formula	space group	theory	plasma frequency [eV]	rms Fermi velocity [×10⁵ m/s]	resistivity times mean free path [×10⁻¹⁶ Ω m²]	lowest plasma frequency [eV]	highest plasma frequency [eV]	resistivity times mean free path along best axis [×10⁻¹⁶ Ω m²]
Sc<sub>5</sub>Bi<sub>2</sub>	Cmcm	r2SCAN	2.23	2.33	25.1	0.79	2.71	17.1
LaMnAl<sub>11</sub>	C2/m	r2SCAN	3.98	5.07	17.2	3.15	4.51	14.1
Ta<sub>5</sub>Mo<sub>4</sub>Pd	P4/mmm	r2SCAN	4.56	4.68	12.4	3.97	4.83	10.7
CaIr<sub>3</sub>Ga<sub>2</sub>	P6/mmm	r2SCAN	5.56	6.00	10.9	3.77	8.02	6.44